## barium yttrium oxide in Pnma, orthorhombic
r²SCAN results
gap slope with pressure: 4.2 meV/GPa
theoretical gap slope with log volume: -0.52 eV
theoretical least direct gap slope with log volume: -0.52 eV
hydrostatic bulk modulus: 124 GPa

## Sn2Ba6N in P21/c, monoclinic
r²SCAN results
gap slope with pressure: -247 meV/GPa
theoretical gap slope with log volume: 4.72 eV
theoretical least direct gap slope with log volume: 4.68 eV
log moment slope with log volume: 0.06
hydrostatic bulk modulus: 19.1 GPa

## AlNi2YSr2O7 in Ima2, orthorhombic
r²SCAN+U results
gap slope with pressure: -31.4 meV/GPa
theoretical gap slope with log volume: 3.74 eV
theoretical least direct gap slope with log volume: 2.64 eV
log moment slope with log volume: 0.19
hydrostatic bulk modulus: 119 GPa

## Ta2Si2O8(SO4) in Cc
r²SCAN results
gap slope with pressure: 26.2 meV/GPa
theoretical gap slope with log volume: -1.63 eV
theoretical least direct gap slope with log volume: -1.59 eV
hydrostatic bulk modulus: 62.1 GPa

## Sn2Pt2TaSc in Pmn21, orthorhombic
r²SCAN results
gap slope with pressure: 1.6 meV/GPa
theoretical gap slope with log volume: -0.23 eV
theoretical least direct gap slope with log volume: -0.69 eV
hydrostatic bulk modulus: 147 GPa

## Mg(H2PO2)2·6H2O in P42/nmc, tetragonal
r²SCAN+rVV10 results
gap slope with pressure: 34.3 meV/GPa
theoretical gap slope with log volume: -1.02 eV
theoretical least direct gap slope with log volume: -2.16 eV
hydrostatic bulk modulus: 29.6 GPa

## alpha-Ga4GeO8
r²SCAN results
gap slope with pressure: 53.2 meV/GPa
theoretical gap slope with log volume: -8.84 eV
theoretical least direct gap slope with log volume: -9.01 eV
hydrostatic bulk modulus: 166 GPa

## potassium neodymium tungstate in C2/m, monoclinic
r²SCAN results
remark: 4f levels left out
gap slope with pressure: 10.6 meV/GPa
theoretical gap slope with log volume: -1.05 eV
theoretical least direct gap slope with log volume: -1.06 eV
hydrostatic bulk modulus: 98.4 GPa

## Rb8Sb2Se in Immm, orthorhombic
r²SCAN+rVV10 results
gap slope with pressure: 133 meV/GPa
theoretical gap slope with log volume: -1.74 eV
theoretical least direct gap slope with log volume: -2.30 eV
hydrostatic bulk modulus: 13.1 GPa

## C14H14AgClN4O6 in C2/c, monoclinic
r²SCAN+rVV10 results
gap slope with pressure: -127 meV/GPa
theoretical gap slope with log volume: 2.34 eV
theoretical least direct gap slope with log volume: 2.09 eV
hydrostatic bulk modulus: 18.4 GPa

## wurtzite-derived Mg2SbN3
r²SCAN results
gap slope with pressure: 30.8 meV/GPa
theoretical gap slope with log volume: -3.84 eV
theoretical least direct gap slope with log volume: -3.84 eV
hydrostatic bulk modulus: 125 GPa

## FeCu2SiSe4 in I-42m, tetragonal
r²SCAN results
gap slope with pressure: -6.3 meV/GPa
theoretical gap slope with log volume: 0.45 eV
theoretical least direct gap slope with log volume: 0.83 eV
log moment slope with log volume: 0.14
hydrostatic bulk modulus: 71.5 GPa

## C24H28Co2 in P-1, triclinic
r²SCAN+rVV10 results
gap slope with pressure: -4.4 meV/GPa
theoretical gap slope with log volume: 0.05 eV
theoretical least direct gap slope with log volume: 0.09 eV
hydrostatic bulk modulus: 10.9 GPa

## RuBaF6 in R-3m, rhombohedral
r²SCAN results
gap slope with pressure: -3.5 meV/GPa
theoretical gap slope with log volume: 0.20 eV
theoretical least direct gap slope with log volume: 0.16 eV
log moment slope with log volume: 0.03
hydrostatic bulk modulus: 57.7 GPa

## PbBi6O4(PO4)4 in P-1
r²SCAN results
gap slope with pressure: 7.0 meV/GPa
theoretical gap slope with log volume: -0.47 eV
theoretical least direct gap slope with log volume: -2.29 eV
hydrostatic bulk modulus: 66.4 GPa

## C6H10Cl2Cu2N2O2 in C2/c, monoclinic
r²SCAN+rVV10 results
gap slope with pressure: -42.7 meV/GPa
theoretical gap slope with log volume: 0.59 eV
theoretical least direct gap slope with log volume: 0.40 eV
hydrostatic bulk modulus: 13.9 GPa